DFT results

intermetallic PdAl (201) surface (P213), outer planes as cut: Al/Pd/Pd/Pd at depths of 0.0/0.2/0.4/0.8 Å by RPBE//rev-vdW-DF2 (remark: not checked against measurements) -> surface energy γ (at mid-range chemical potentials) 1.63 J/m^2
the reaction Ru(EtCp)2(g) + Al(CH3)3(g) → RuAl(s) + 2.12 cyclo[C(CHCH3)CHCHCHCH](g) + 7/10 H2(g) + 2.16 CH4(g) by CCSD(T) with measured sublimation enthalpies and rev-vdW-DF2's formation energy of the solid -> enthalpy of reaction at 298 K 0.66 eV
gaseous HCS⁻, singlet, anion of: thioformyl radical by r2SCAN-D4//ωB97X-D3(BJ) -> electronic energy of the triplet state with respect to the singlet state 0.11 eV
dehydrated amorphous SiO2 surface exposing strained silicon atoms and bearing 1.4 free OH groups per square nanometer, surface Si atom (bonded to 4 O, and to O of the adsorbate; 0.8 Å below the adsorbate-free surface's top heavy atom) beside intact adsorbed Hf(MeCp)2Me(OMe), 0.69 nm⁻² coverage by r2SCAN ΔSCF on r2SCAN+rVV10 geometries (remark: its lab check passed, but had no case like this; one small patch, and a learned potential made the glass; the surface is metastable, as it has a lower form) -> Si 2p3/2 BE (vs. E_vac of the adsorbate-free surface, one-point calibration to experiment) 108.88 eV, Si 2p3/2 relative binding energy (substrate line set to zero) 0.07 eV, Si 2p3/2 initial-state shift vs. the substrate line 0.40 eV, Si 2p3/2 core-level shift from the substrate line (final-state part only) -0.33 eV